DFT results

LDA predicts that OsTlCl$_{6}$ (R-3m) (remark: doubtful: it includes the strain energy of another functional's geometry) has a formation energy of -0.97 eV/atom.
HSE06 predicts that KAlTe$_{2}$ (C2/c) has a formation energy of -0.92 eV/atom.
PBEsol gives Cr$_{5}$Mn (Cmmm) a formation energy of 0.01 eV/atom.
PET-OMat-S (machine-learned potential) gives Sc$_{2}$Rh$_{4}$SnGe (P4/nmm) a formation energy of -0.87 eV/atom.
MACE-MPA-0 (machine-learned potential) predicts that LuCr$_{2}$Ga$_{2}$ (I4/mmm) has a formation energy of -0.07 eV/atom.
MS2 gives ScNbO4 (I41/a) (remark: doubtful: it includes the strain energy of another functional's geometry) a formation energy of -3.27 eV/atom.
r2SCAN gives KYHfTiO$_{6}$ (F-43m) a formation energy of -3.23 eV/atom.
MACE-MPA-0 (machine-learned potential) predicts that Co$_{3}$PdNi$_{2}$ (P3m1) has a formation energy of 0.07 eV/atom.
PBEsol gives SrW$_{2}$O$_{6}$ (P-31m) a formation energy of -2.31 eV/atom.
PET-MAD-S 1.6 (machine-learned potential) gives BaGeF (R-3m) a formation energy of -2.38 eV/atom.
HSE06 gives SrMgAl$_{4}$ (P6/mmm) (remark: doubtful: it includes the strain energy of another functional's geometry) a formation energy of -0.16 eV/atom.
LDA predicts that V$_{2}$SnO$_{6}$ (P-31m) (ferromagnetic) (remark: doubtful: it includes the strain energy of another functional's geometry) has a formation energy of -2.50 eV/atom.
LDA gives CsRbSnI6 (P42/mmc) a formation energy of -1.27 eV/atom.
PBEsol gives Hg$_{3}$STe$_{2}$ (P1) a formation energy of -0.11 eV/atom.
SOGGA gives CdZr3C2 (P63/mmc) a formation energy of -0.72 eV/atom.
PBEsol gives Rb3NaAu2As2 (Pm) a formation energy of -0.43 eV/atom.